DFT results

Hf on Al's site next to a vacancy of La in rhombohedral LaAlO3 (space group R-3c) (in its lowest form at each charge) was studied in DD-r2SCAN (remark: rough, as the host's stress is far from linear; not checked against measurements), where its pressure coefficient of the (-1/-2) transition level relative to the valence band maximum equals -4 meV/GPa and its d[E_C − ε(-1/-2)]/dP equals -4 meV/GPa.